Simulation summary

[PBEsol] Mo2CoPtSi8 [P2/m]: density of states within about 0.4 eV of the Fermi level = 0.334 states/eV per atom
[rSCAN] Y2AsBr3 [P4/mmm, tetragonal]: density of states within about 0.4 eV of the Fermi level = 0.210 states/eV per atom
[PBEsol] Sc2Pd3Al3 [P-4m2, tetragonal], neutral aluminum on the palladium site (Al_Pd) (next to 6 Al, 2 Pd and 4 Sc), 32-atom cell: density of states within about 0.4 eV of the Fermi level = 0.658 states/eV per atom
[r²SCAN] Hf5Zr2NbN8 [Pm, monoclinic]: density of states within about 0.4 eV of the Fermi level = 0.288 states/eV per atom
[LDA] cadmium oxide (CdO) [Fm-3m, cubic], chromium on the cadmium site (Cr_Cd), 1 in 16: density of states within about 0.4 eV of the Fermi level = 0.059 states/eV per atom, spin polarisation near the Fermi level = 26.78 %, net spin moment of the cell = 3.054 μB, largest spin moment on one atom = 2.402 μB
[PBE] Ru2PSb [Pmn21], neutral P interstitial, 32-atom cell: density of states within about 0.4 eV of the Fermi level = 0.506 states/eV per atom
[PBEsol] BaTa3O6 [R3m, rhombohedral]: density of states within about 0.4 eV of the Fermi level = 0.351 states/eV per atom
[r²SCAN+D3(BJ)-ATM] PtPdSi2 [Pmc21, orthorhombic]: density of states within about 0.4 eV of the Fermi level = 0.229 states/eV per atom
[LDA] Ta2WMoS8 [Pmm2, orthorhombic], neutral tantalum monovacancy (V_Ta) (site 2 of 2), 24-atom cell: density of states within about 0.4 eV of the Fermi level = 0.543 states/eV per atom
[PBE] Hf3Zr3Al2N2 [Amm2]: density of states within about 0.4 eV of the Fermi level = 0.531 states/eV per atom
[GFN1-xTB (tight binding)] NbMo3S5Se3 [P3m1, trigonal], neutral selenium on the sulfur site (Se_S) (site 3 of 5), 36-atom cell: density of states within about 0.4 eV of the Fermi level = 0.319 states/eV per atom
[MS2] OsFe2NiB4 [Pm, monoclinic]: density of states within about 0.4 eV of the Fermi level = 0.432 states/eV per atom, spin polarisation near the Fermi level = -19.61 %, largest spin moment on one atom = 1.802 μB